DFT results

rhombohedral potassium niobium oxide by GW (G0W0@LDA) → theoretical band gap 3.59 eV